Formula & Space group & Functional & Calculated electronic band gap [eV] \\
\hline
GaAsHBr & No. 156 & HSE06+D3 & 2.05 \\
Li$_3$AgAu$_2$Te$_3$ & No. 12 & r²SCAN & 2.05 \\
LaAg6Zn2In4 & Ibam & r²SCAN & 0.00 \\
BeB$_2$S$_4$ & No. 82 & r2SCAN+rVV10 & 2.68 \\